According to r²SCAN+rVV10, Ca₂NiGe (No. 160) has a plasma frequency of 3.61 eV, a Fermi velocity vF (rms) of 4.89 ×10⁵ m/s, a ρ·λ of 20.0 ×10⁻¹⁶ Ω m², a lowest Drude plasma frequency of 2.45 eV, a maximum plasma energy ħω_p of 4.07 eV and a ρλ product along the best axis of 16.8 ×10⁻¹⁶ Ω m².
At the r2SCAN level, UTl₃ (No. 221) shows a plasma frequency of 4.61 eV, a Fermi velocity vF (rms) of 6.12 ×10⁵ m/s and a ρ·λ of 15.7 ×10⁻¹⁶ Ω m².
According to r2SCAN, Ni₉RuAl₂ (No. 123) has a plasma frequency of 4.23 eV, a Fermi velocity vF (rms) of 3.26 ×10⁵ m/s, a ρ·λ of 11.0 ×10⁻¹⁶ Ω m², a lowest Drude plasma frequency of 4.00 eV, a maximum plasma energy ħω_p of 4.34 eV and a ρλ product along the best axis of 10.4 ×10⁻¹⁶ Ω m².
According to r2SCAN, Hf₄Co₃Ru (No. 139) has a plasma frequency of 3.88 eV, a Fermi velocity vF (rms) of 4.59 ×10⁵ m/s, a ρ·λ of 15.7 ×10⁻¹⁶ Ω m², a lowest Drude plasma frequency of 3.67 eV, a maximum plasma energy ħω_p of 3.99 eV and a ρλ product along the best axis of 14.8 ×10⁻¹⁶ Ω m².
At the r2SCAN level, Au6AlSn (C2/m) shows a plasma frequency of 6.27 eV, a Fermi velocity vF (rms) of 10.2 ×10⁵ m/s, a ρ·λ of 13.3 ×10⁻¹⁶ Ω m², a lowest Drude plasma frequency of 6.01 eV, a maximum plasma energy ħω_p of 6.63 eV and a ρλ product along the best axis of 12.0 ×10⁻¹⁶ Ω m².
At the r2SCAN level, Sc2SiAs (Cmcm) shows a plasma frequency of 2.86 eV, a Fermi velocity vF (rms) of 4.56 ×10⁵ m/s, a ρ·λ of 28.3 ×10⁻¹⁶ Ω m², a lowest Drude plasma frequency of 2.31 eV, a maximum plasma energy ħω_p of 3.63 eV and a ρλ product along the best axis of 16.7 ×10⁻¹⁶ Ω m².
At the r2SCAN level, Dy₂RuB₆ (No. 55) shows a plasma frequency of 1.64 eV, a Fermi velocity vF (rms) of 3.58 ×10⁵ m/s, a ρ·λ of 71.0 ×10⁻¹⁶ Ω m², a lowest Drude plasma frequency of 1.20 eV, a maximum plasma energy ħω_p of 1.84 eV and a ρλ product along the best axis of 58.4 ×10⁻¹⁶ Ω m².
At the r2SCAN level, La₆Ir₃Cu (No. 11) shows a plasma frequency of 1.82 eV, a Fermi velocity vF (rms) of 2.52 ×10⁵ m/s, a ρ·λ of 40.4 ×10⁻¹⁶ Ω m², a lowest Drude plasma frequency of 1.60 eV, a maximum plasma energy ħω_p of 2.08 eV and a ρλ product along the best axis of 32.7 ×10⁻¹⁶ Ω m².